First-principles data

* ScHfCo4 [F-43m]: PBEsol, quasi-harmonic to first order direction-averaged linear CTE at 300 K from PBEsol 9.2 ppm/°C, PBEsol mean coefficient of linear thermal expansion (CLTE) between 300 and 1000 K 10.1 ppm/°C, mode-averaged Grüneisen parameter at 300 K calculated with the PBEsol functional 1.75, PBEsol thermal pressure coefficient at 300 K 5.41 MPa/K
* hexagonal Ru₃W [P6₃/mmc]: PBEsol, quasi-harmonic to first order direction-averaged linear CTE at 300 K from PBEsol 6.4 ppm/°C, PBEsol mean coefficient of linear thermal expansion (CLTE) between 300 and 1000 K 6.8 ppm/°C, mode-averaged Grüneisen parameter at 300 K calculated with the PBEsol functional 2.22, PBEsol thermal pressure coefficient at 300 K 6.39 MPa/K